Calculated properties

## ordered Zr0.5Ti0.5O2 (P-4m2, tetragonal)
rigid-ion Morse (force field) results
lowest optical phonon at the zone centre (negative if imaginary): -142.2 cm⁻¹

## PbFCl-type ZrOS
WC results
lowest optical phonon at the zone centre (negative if imaginary): 167.9 cm⁻¹

## MoS2, sheet, -0.5% uniaxial strain along a shortest lattice vector
Stillinger-Weber (force field) results
lowest optical phonon at the zone centre (negative if imaginary): 269.5 cm⁻¹

## Fe3Ag3Ga2 (Pmmm, orthorhombic)
MACE-MPA-0 (machine-learned potential) results
lowest optical phonon at the zone centre (negative if imaginary): 68.13 cm⁻¹

## YScGaN3 (P3m1, trigonal)
GGA-PBE results
lowest optical phonon at the zone centre (negative if imaginary): 82.04 cm⁻¹
mean electronic relative permittivity: 9.719

## MoSTe, ultrathin sheet, biaxial strain ε_∥ = +2%
GGA-PBEsol results
lowest optical phonon at the zone centre (negative if imaginary): 161.3 cm⁻¹

## KTaO3 (R-3, rhombohedral)
GGA-PBE results
lowest optical phonon at the zone centre (negative if imaginary): 95.08 cm⁻¹

## Ge7C (Cm, monoclinic)
GFN1-xTB (tight binding) results
lowest optical phonon at the zone centre (negative if imaginary): -91.43 cm⁻¹